Simulation summary

According to r²SCAN, S_{Si}-Zn_{Si} in silicon has a binding energy (positive if they attract) (S_Si(+2) + Zn_Si(-1) → S_Si–Zn_Si(+1)) of 2.00 eV and a binding energy (positive if they attract) (S_Si(+1) + Zn_Si(-1) → S_Si–Zn_Si(0)) of 2.29 eV. At the r²SCAN with HSE06 band edges level, Mg_{Y} in orthorhombic yttrium fluoride (in the growth regime where the defect forms most readily) (remark: further charges may be stable) shows a formation energy with Fermi level in mid gap of -0.79 eV. According to r²SCAN with HSE06 band edges, Si on Ta's site in B-Ta2O5 in C2/c (in the growth that favours it most) has a formation energy with Fermi level in mid gap of 1.99 eV. According to r²SCAN, the (10-11) surface of Zr5AlSn3 in P6_3/mcm, No. 193 (outermost layer Sn, subsurface Zr and, on the other side, outermost layer Zr, subsurface Al) has a mean surface energy of 1.76 J/m² and a mean tensile surface stress averaged over directions of 1.5 N/m. At the HSE06 level, the (001) surface of Ga4SnO8 in C2/m, No. 12 (outermost layer O, subsurface Ga, from the bulk band edges) shows an electron affinity of 5.17 eV. According to r²SCAN, Sr2Si5N8 in Pmn2_1, No. 31 has a volume of 12.1 Å³ per atom. At the r²SCAN with HSE06 band edges level, N_{O} in Zn2AlO2N in Cmc2_1, No. 36 shows a unpaired electrons (charge +1) of 2, a unpaired electrons (charge 0) of 1 and a unpaired electrons (charge -1) of 0.00. According to r²SCAN, V_{Pd}^{0} in Ag2PdO2 in Immm, No. 71 (palladium-rich environment) has a defect formation energy of 1.65 eV. According to r²SCAN with HSE06 band edges, F_{O} in minium (red lead) (Wyck. 8h, x/a = 0.09, y/b = 0.63, z/c = 0) has a unpaired electrons (charge +1) of 0.00, a unpaired electrons (charge 0) of 1 and a unpaired electrons (charge -1) of 0.00. At the r²SCAN+rVV10 with HSE06 band edges level, Li_{Pb} in rock-salt lead telluride (in the growth regime where the defect forms most readily) shows a formation energy with Fermi level in mid gap of -0.07 eV. According to r²SCAN+rVV10, the (100) surface of Ba6BiSe4 in Cmcm, No. 63 (outermost layer 0.5 Bi (out of Ba6BiSe4), subsurface Ba6Bi0.5Se4 (out of Ba6BiSe4) and Ba6BiSe4) has a surface energy of 0.80 J/m². According to r²SCAN with HSE06 band edges, V_{O} in Sc3GaO6 in R-3, No. 148 (18f lattice site located at 0.03, 0.21, 0.4) (remark: further charges may be stable) has a zero phonon line (hole capture at charge +1) of 3.39 eV, a relaxation energy (hole capture at charge +1) of 1.11 eV, a mean phonon energy (hole capture at charge +1) of 54 meV, a lower bound on the Huang Rhys factor (hole capture at charge +1) of 20.7, a classical barrier to nonradiative capture (hole capture at charge +1) of 1.17 eV and an emission peak if radiative (hole capture at charge +1) of 2.28 eV. At the r²SCAN with HSE06 band edges level, V_{Cd} in Cu2CdSiSe2S2 in C2, No. 5 (in the growth regime where the defect forms most readily) (remark: further charges may be stable) shows a formation energy with Fermi level in mid gap of 0.84 eV. At the r²SCAN+rVV10 level, the (010) surface of La6Bi5Te in C2/m, No. 12 (outermost layer La2BiTe, subsurface La2Bi2) shows a work function of 3.03 eV. At the HSE06 level, Ta_{Mo} in 2H-molybdenum disulfide shows a net spin moment (charge -1) of 0 μB. According to PBE0, La_{Zr}-N_{O} in monoclinic zirconia in P2_1/c, No. 14 (remark: the host may rearrange around La_Zr–N_O(+4)) has a transition level above valence band (+4/+3) of 1.49 eV. According to r²SCAN+rVV10 with HSE06 band edges, Mg on Cu's site in Cu2SiTe3 in Cc (site 4a at 0 0.09 0) has a transition level above valence band (+1/0) of 0.84 eV and a transition level below conduction band (+1/0) of 0.03 eV. According to r²SCAN+rVV10, SrAl2Br8 in P2/c, No. 13 has an energy of formation of -1.59 eV per atom. According to HSE06, S_{C} in Al2CS in I-42d, No. 122 (remark: further charges may be stable) has a transition level above valence band (+2/+1) of 2.34 eV, a transition level below conduction band (+2/+1) of 0.18 eV, a transition level above valence band (+1/0) of 2.48 eV and a transition level below conduction band (+1/0) of 0.05 eV. At the PBE0 level, Ga on Hf's site next to La on Zr's site in HfZrO4 in Pc (an ordered alloy) (remark: the host may rearrange around Ga_Hf–La_Zr(0)) shows a binding energy (positive if they attract) (Ga_Hf(0) + La_Zr(0) → Ga_Hf–La_Zr(0)) of 1.46 eV. At the HSE06 level, V_{Hf}-H_{i} in hafnium silicate in I4_1/amd, No. 141 (remark: the host may rearrange around v_Hf–H_i(+1)) shows a transition level above valence band (+1/-1) of 1.37 eV and a transition level below conduction band (+1/-1) of 5.87 eV. According to r²SCAN, the (100) surface of Hf3Si2 in P4/mbm (ending in Hf over Si) has a work function of 3.35 eV. According to r²SCAN with HSE06 band edges, interstitial H in Bi2MgO4 in C2/m (in the growth that favours it most) has a formation energy with Fermi level at valence band top (charge +1) of -1.48 eV and a formation energy with Fermi level at valence band top (charge -1) of 4.11 eV. At the r²SCAN+rVV10 with HSE06 band edges level, Hg on Se's site in Hg4BeSe5 in I-4 (site 8g at 0.08 0.82 0.79, in the growth that favours it most) shows a formation energy with Fermi level at valence band top (charge +2) of -0.20 eV, a formation energy with Fermi level at valence band top (charge +1) of 0.41 eV and a formation energy with Fermi level at valence band top (charge 0) of 1.02 eV.